First-principles data

According to SevenNet-l3i5 (machine-learned potential), the neutral Mg vacancy (V_{Mg}) in ordered Mg0.5Zn0.5TiPd2 (space group R-3m) (32-atom cell, chemical potentials of the pure elements) has a formation energy of 1.26 eV.
At the SevenNet-l3i5 (machine-learned potential) level, the neutral W vacancy (V_{W}) in Al2WTi4C3 (space group R3m) (40-atom cell, chemical potentials of the pure elements) shows a formation energy of 1.97 eV.